According to transition-state theory on r2SCAN+rVV10, the reaction Hf(NMe2)4 → HfC8H24N4(H)* (in which the surface's O-H bond parts, with what it took from the surface in brackets; Hf(NMe2)4 = tetrakis(dimethylamido)hafnium) at a full inhibitor layer of butylamine (bound by BuNH2 + OH* → C4H10N* + H2O; 4.2 per nm²), less one molecule per cell, on amorphous HfO2 surface with an OH density of 6.7 nm⁻² (surface cell area 1.19 nm², p = 10 Pa) (remark: not checked against measurements; from a constrained structure, not a true saddle; one patch of a glass that a learned potential made; the product can fall back, so it assumes a further step that takes 1 s; the top may be a constrained point on the way into the layer; with estimated vibrations) has a log10 of the site-normalised net rate (s⁻¹) at 150 °C, parallel reactions not considered of -11.0, a log10 of the site-normalised net rate (s⁻¹) at 250 °C, parallel reactions not considered of -12.9 and a log10 of the site-normalised net rate (s⁻¹) at 350 °C, parallel reactions not considered of -14.2. According to transition-state theory on HSE06-D3(BJ)//r2SCAN+rVV10, the reaction N-H* + Ru(EtCp)2 → N-Ru(EtCp)* + EtCpH (Ru(EtCp)2 = bis(ethylcyclopentadienyl)ruthenium) at a full inhibitor layer of butylamine (bound by BuNH2 → C4H11N*; 1.7 per nm²), less one molecule per cell, on amorphous Si3N4 surface with 4.3 NH2 nm⁻² and 4.3 NH nm⁻² (surface cell area 1.16 nm², p = 10 Pa) (remark: not checked against measurements; an unconfirmed saddle; its edge-sharing tetrahedra may be unusually reactive; one patch of a glass that a learned potential made; the separated products may be too high; the slab has a lower form; with estimated vibrations) has a log10 of the site-normalised net rate (s⁻¹) at 150 °C, parallel reactions not considered of -21.6, a log10 of the site-normalised net rate (s⁻¹) at 250 °C, parallel reactions not considered of -17.8 and a log10 of the site-normalised net rate (s⁻¹) at 350 °C, parallel reactions not considered of -15.1. At the transition-state theory on HSE06-D3(BJ)//r2SCAN+rVV10 level, the reaction O-H* + MoO2Cl2 → O-MoO2Cl* + HCl at a full inhibitor layer of benzenethiol (bound by PhSH + OH* → C6H5S* + H2O; 2.7 per nm²), less one molecule per cell, on amorphous Al2O3 surface with an OH density of 7.2 nm⁻² (surface cell area 1.11 nm², p = 10 Pa) (remark: not checked against measurements; one patch of a glass that a learned potential made; the slab has a lower form; with estimated vibrations) shows a log10 of the site-normalised net rate (s⁻¹) at 250 °C, parallel reactions not considered of -0.1, a log10 of the site-normalised net rate (s⁻¹) at 400 °C, parallel reactions not considered of 0.0 and a log10 of the site-normalised net rate (s⁻¹) at 550 °C, parallel reactions not considered of 0.0. At the transition-state theory on optB88-vdW//r2SCAN+rVV10 level, the reaction HfCp2Cl2 → Hf(C5H5)2Cl* + Cl* (HfCp2Cl2 = dichlorobis(cyclopentadienyl)hafnium) at a full inhibitor layer of aniline (bound by aniline → C6H6N* + ½ H2; 2.0 per nm²), less one molecule per cell, on bare W(110) slab (surface cell area 1.48 nm², p = 10 Pa) (remark: not checked against measurements; the product can fall back, so it assumes a further step that takes 1 s; with estimated vibrations) shows a log10 of the site-normalised net rate (s⁻¹) at 150 °C, parallel reactions not considered of 2.0, a log10 of the site-normalised net rate (s⁻¹) at 250 °C, parallel reactions not considered of 0.8 and a log10 of the site-normalised net rate (s⁻¹) at 350 °C, parallel reactions not considered of -1.6. According to transition-state theory on r2SCAN+rVV10, the reaction tBuCOOH → O2CtBu* + H* (by O-H scission, opening one of the surface's Si-O bonds; tBuCOOH = pivalic acid) on methylated amorphous SiO2 (a model of SiOCH), with 2.8 Si-CH3 and 1.4 OH per nm² (1.45 nm² cell, gas at 10 Pa) (remark: this method missed its lab check on sticking probabilities; one patch of a glass that a learned potential made; the product can fall back, so it assumes a further step that takes 1 s; the slab may have a lower form; with estimated vibrations) has a log10 of the site-normalised net rate (s⁻¹) at 150 °C, parallel reactions not considered of -5.9, a log10 of the site-normalised net rate (s⁻¹) at 250 °C, parallel reactions not considered of -7.4, a log10 of the site-normalised net rate (s⁻¹) at 350 °C, parallel reactions not considered of -8.6 and a log10 of the site-normalised net rate (s⁻¹) at 450 °C, parallel reactions not considered of -9.4. At the transition-state theory on rev-vdW-DF2//r2SCAN+rVV10 level, the reaction O-H* + Mo(cht)(CO)3 → O-Mo(CO)3(cht·H)* (Mo(cht)(CO)3 = tricarbonyl(cycloheptatriene)molybdenum) on O-terminated TiN(111) with 1 ML O on the sites of the next N layer and H on 1/3 of the O atoms (surface cell area 0.93 nm², p = 10 Pa) (remark: this method missed its lab check on sticking probabilities; a higher saddle may lie on the way; a lower path may exist; a structure isn't fully relaxed; crowded by its periodic images; the product can fall back, so it assumes a further step that takes 1 s; with estimated vibrations) shows a log10 of the site-normalised net rate (s⁻¹) at 150 °C, parallel reactions not considered of -9.0, a log10 of the site-normalised net rate (s⁻¹) at 250 °C, parallel reactions not considered of -9.9, a log10 of the site-normalised net rate (s⁻¹) at 350 °C, parallel reactions not considered of -10.6 and a log10 of the site-normalised net rate (s⁻¹) at 450 °C, parallel reactions not considered of -11.1. According to transition-state theory on optB88-vdW//r2SCAN+rVV10, the reaction Ru(EtCp)(dmpd) → C14H19Ru* + H* (by C-H scission; Ru(EtCp)(dmpd) = (2,4-dimethylpentadienyl)(ethylcyclopentadienyl)ruthenium) at a full inhibitor layer of 3-hexyne (bound by hexyne → C6H9* + ½ H2; 3.2 per nm²) on bare Ru(0001) (1.57 nm² cell, gas at 10 Pa) (remark: not checked against measurements; a product has no bond to the surface, and might desorb; assumes that the H is carried off; with estimated vibrations) has a log10 of the site-normalised net rate (s⁻¹) at 150 °C, parallel reactions not considered of -18.2, a log10 of the site-normalised net rate (s⁻¹) at 250 °C, parallel reactions not considered of -14.9 and a log10 of the site-normalised net rate (s⁻¹) at 350 °C, parallel reactions not considered of -12.7.